amorphous SiO2 of low density, one NO molecule, at one cell's bottleneck, centred 2.93 Å from the nearest atom of the undisturbed glass, closest contact N to O 2.95 Å, at the transition state
functional: r2SCAN+rVV10
remark: the glass is a bond-switching model; the search can miss sites where the gas takes an electron or reacts; what the saddle joins is unconfirmed; the top is approximate, as no saddle converged
Bader charge q<sub>mol</sub> of the molecule: -0.01 e
fraction of the gas-phase spin moment remaining localized on the molecule: 0.99
intramolecular bond distance: 1.164 angstrom
maximum displacement magnitude among the glass matrix atoms: 0.11 angstrom
distortion energy of the glass matrix: 0.01 eV

amorphous-phase HfAl<sub>2</sub>O<sub>5</sub>, one H2 molecule, at rest in the deepest energy well of a single cell, centered 2.3 Å from the closest atom of the undisturbed matrix, with a closest contact of 2.27 Å between H and O
functional: r2SCAN+rVV10
remark: a learned potential made the glass; for the intact gas, which may also react with the glass
Bader charge q<sub>mol</sub> of the molecule: -0.03 e
intramolecular bond distance: 0.760 angstrom
maximum displacement magnitude among the glass matrix atoms: 0.12 angstrom
distortion energy of the glass matrix: 0.06 eV